First-principles data

hexagonal TiSe (space group P-6m2, hexagonal), (11-20)-oriented surface, 8.4 Å film; SevenNet-l3i5 (machine-learned potential); surface energy σ 0.90 J/m²
CoPd2NiGe8 (space group C2); DFT-r2SCAN; mean Co–neighbor distance (9 nearest neighbors) 2.516 Å; mean Pd–neighbor distance (9 nearest neighbors) 2.599 Å
orthorhombic SnPd2 (space group Pnma, orthorhombic), point defect Mg_{Sn}, 1 in 8; rev-vdW-DF2; density of states N(E) averaged over approximately E_F ± 0.4 eV 0.328 states/eV per atom
rhombohedral Fe9Mo2Sc (space group R-3m, rhombohedral), point defect V_{Mo} (q = 0), 36-atom cell, from the pure elements; SevenNet-l3i5 (machine-learned potential); defect formation energy 2.47 eV
rhombohedral Sn3Ge3Si8 (space group R3m, rhombohedral), point defect V_{Ge} (q = 0) (site 1 of 3), 42-atom cell, from the pure elements; r2SCAN+SOC (remark: doubtful: it includes the strain energy of another functional's geometry); defect formation energy 3.77 eV
In5NP2Sb2 (space group R3m); r2SCAN+SOC; density of states N(E) averaged over approximately E_F ± 0.2 eV 0.090 states/eV per atom
Al5N4P (space group I-4m2), neutral P vacancy, 50-atom cell; DFT-HSE06; density of states N(E) averaged over approximately E_F ± 0.4 eV 0.115 states/eV per atom
tetragonal Au3Ca2Sr (space group P4/mmm, tetragonal); MS1 (remark: doubtful: it includes the strain energy of another functional's geometry); E_f -0.75 eV per atom